Task: estimate the HSE06-D3(BJ)//r²SCAN+rVV10 result for the reaction O-H* + SiH3(NMe2) → O-SiH3* + HNMe2 (first ligand exchange) on amorphous SiO2 with 4.1 OH/nm² (surface supercell of 1.45 nm²) (remark: not checked against measurements; one patch of a glass that a learned potential made).
Answer: adsorption energy before reaction (negative if bound) -0.88 eV, energy change on going from the separated reactants to the separated products -0.58 eV, E(separated products, best site found) − E(separated reactants) -0.78 eV, reaction energy from separated reactants to adsorbed products, before desorption -1.25 eV and desorption energy of the volatile product 0.67 eV

Q: What does RPBE//rev-vdW-DF2 give for CH2N* → HCN* + H* on Si-terminated HfSi(210) (b < c < a) (remark: not checked against measurements)?
A: The reaction energy E_rxn, non-interacting separate adsorbates is 0.77 eV.

Q: What does a collision-limit estimate on ωB97M-V//PBE0-D3(BJ) with Lindemann falloff give for the gas-phase reaction Al(CH3O)I2 → AlI2 + CH3O (remark: not checked against measurements)?
A: The log10 of the upper-bound rate coefficient in s⁻¹ (300 °C, 100 Pa N2 buffer gas) is -22.9.

Q: What does unimolecular rate theory on ωB97M-V//PBE0-D3(BJ) give for gaseous Cu(hfac)(cod) (10 Pa in 100 Pa of N2, cod: 1,5-cyclooctadiene, hfac: hexafluoroacetylacetonate) (remark: this method missed its lab check on main-group rates; faster routes may be missing)?
A: The log10 of an upper bound on the summed rates of all one-step unimolecular decomposition channels in s⁻¹ at 100 °C is -4.8, the log10 of an upper bound on the summed rates of all one-step unimolecular decomposition channels in s⁻¹ at 200 °C is 0.4, the log10 of an upper bound on the summed rates of all one-step unimolecular decomposition channels in s⁻¹ at 300 °C is 3.7, the log10 of an upper bound on the summed rates of all one-step unimolecular decomposition channels in s⁻¹ at 400 °C is 6.0 and the lower-limit temperature for total one-step unimolecular decomposition at 0.01 s⁻¹ is 150 °C.

Task: estimate the r²SCAN+rVV10 result for Si(OEt)4 adsorbed on bare Ru(0001) (adsorbed without dissociation, 0.99/nm²).
Answer: shortest interfacial O-Ru bond, adsorbate O to substrate Ru 2.31 Å, largest-magnitude change in C-O bond length on adsorption (signed) 0.031 Å, largest-magnitude change in Si-O bond length on adsorption (signed) 0.014 Å and largest Δr(C–C) upon adsorption -0.010 Å

Q: What does r²SCAN+rVV10 give for Y-doped rocksalt Zn0.67Mg0.33O with Y on 8.33% of cation sites and charge-compensating cation vacancies on 4.17% (σ = 0, single SQS configuration, Zn26Mg16Y4O48) (remark: not checked against measurements)?
A: The lattice constant a is 4.295 Å.

Q: What does G0W0 from r²SCAN + r²SCAN relaxation energies give for tungsten at the dysprosium position in Dy2O3 [Ia-3, cubic] (Wyckoff 8a site, 6-fold coordinated by O, mean neighbour distance 2.28 Å) (remark: spin-orbit coupling matters here, and is left out; less sure for a partly filled d or f shell; the host's gap may be too narrow; not converged with the cell's size; not checked against measurements)?
A: The charge-state transition level (+3/+2) referenced to the VBM is 2.84 eV.

Q: What does HSE06 give for an adatom of Cu on free-standing monolayer 2H-MoTe2 (remark: the same atoms are lower as another defect; not checked against measurements)?
A: The neutral-state formation energy with face-centred cubic copper as the reference phase is 2.03 eV.